First-principles data

SiO2(101) (α-cristobalite, 4.9 single silanols/nm²), band of the O-H stretch of weakly hydrogen-bonded OH bonded to Mg and Si (one mode per cell) at the reacting site after the step Mg-O-H* + Hf(NMe2)4 → Mg-O-Hf(NMe2)3* + HNMe2 (earlier: MgCp2 binds at O-H and loses Cp as CpH, then H2O replaces the grafted group's Cp with OH, releasing CpH), computational cell 1.6 nm² in area; r2SCAN+rVV10 (remark: such values missed their lab check in r2SCAN+rVV10; the product may have lower forms; rough for a hydrogen-bonded group); anharmonicity-corrected wavenumber (Morse model) 3458 1/cm